LiGaSeS [I212121], -1.5% biaxial strain in the (001) plane | HSEsol | lowest zone-center optical phonon frequency (negative if imaginary): 87.32 cm-1
HfAgIn [P63/mmc] | DFT-PBEsol | lowest zone-center optical phonon frequency (negative if imaginary): 55.37 cm-1 | e-ph resistivity at 300 K (I ∥ ab): 74.16 micro-ohm cm | c-axis resistivity due to electron-phonon scattering at 300 K: 16.09 micro-ohm cm | e-ph coupling constant: 0.657 | mean free path of electrons at 300 K: 3.525 nm
zinc blende AsGa [F-43m], [001], [110] shear strain component = +4.5% | DFT-HSE06 | lowest zone-center optical phonon frequency (negative if imaginary): 260.5 cm-1
MgHfRhGa [F-43m] | DFT-HSE06 | lowest zone-center optical phonon frequency (negative if imaginary): 93.17 cm-1
Cs<sub>2</sub>Mg<sub>2</sub>S<sub>4</sub>Sr [C2/m], under biaxial strain of +0.8% in the (001) plane | DFT-r2SCAN | lowest zone-center optical phonon frequency (negative if imaginary): 38.14 cm-1
Mg<sub>2</sub>STe [R3m] | DFT-PBEsol | lowest zone-center optical phonon frequency (negative if imaginary): 26.45 cm-1 | relative permittivity ε<sub>r</sub> (electronic contribution, averaged over directions): 5.071 | directionally averaged long-wavelength refractive index: 2.252 | birefringence (n<sub>e</sub> − n<sub>o</sub>): -0.024
Ba<sub>3</sub>MgO<sub>4</sub> [Cmmm] | SOGGA | lowest zone-center optical phonon frequency (negative if imaginary): -191.1 cm-1 | relative permittivity ε<sub>r</sub> (electronic contribution, averaged over directions): 4.396 | directionally averaged long-wavelength refractive index: 2.097
AsGa<sub>5</sub>P<sub>4</sub> [I-4m2] | DFT-r2SCAN | lowest zone-center optical phonon frequency (negative if imaginary): 73.53 cm-1 | orientation-averaged phonon thermal conductivity at 300 K: 45.51 W/(m K) | basal-plane (⊥ c) lattice thermal conductivity at T = 300 K: 51.87 W/(m K) | lattice thermal conductivity (κ<sub>xx</sub> + κ<sub>yy</sub> + κ<sub>zz</sub>)/3 at 300 K with one isotope per element: 47.59 W/(m K)
Zn3MoN4 [Pmn21], -2% biaxial strain in the (001) plane | DFT-r2SCAN | lowest zone-center optical phonon frequency (negative if imaginary): 107.7 cm-1 | relative permittivity ε<sub>r</sub> (electronic contribution, averaged over directions): 7.093 | directionally averaged long-wavelength refractive index: 2.663
Ca<sub>4</sub>KSb<sub>3</sub> [P4/mmm] | MACE-MPA-0 (machine-learned potential) | lowest zone-center optical phonon frequency (negative if imaginary): -38.33 cm-1
Cu2MnSiS3Te [Cm] | PET-OMat-S (machine-learned potential) (remark: not the ground state) | lowest zone-center optical phonon frequency (negative if imaginary): 56.10 cm-1
Ta3InB [Pm-3m] | PET-MAD-S 1.6 (machine-learned potential) | lowest zone-center optical phonon frequency (negative if imaginary): 113.5 cm-1
MoNi<sub>2</sub>Zn [P4/mmm] | vdW-DF-cx | lowest zone-center optical phonon frequency (negative if imaginary): 154.1 cm-1
CaPb<sub>4</sub>S<sub>5</sub> [Immm] | DFT-PBEsol | lowest zone-center optical phonon frequency (negative if imaginary): 42.83 cm-1 | orientation-averaged phonon thermal conductivity at 300 K: 1.902 W/(m K) | lattice thermal conductivity (κ<sub>xx</sub> + κ<sub>yy</sub> + κ<sub>zz</sub>)/3 at 300 K with one isotope per element: 1.905 W/(m K)
O<sub>2</sub>Zr [R-3m] | rVV10 | lowest zone-center optical phonon frequency (negative if imaginary): 27.16 cm-1
C<sub>2</sub>Hf<sub>3</sub>N<sub>2</sub>Nb [Pmm2] | DFT-PBEsol | lowest zone-center optical phonon frequency (negative if imaginary): 121.4 cm-1 | e-ph coupling constant: 0.457 | mean free path of electrons at 300 K: 7.459 nm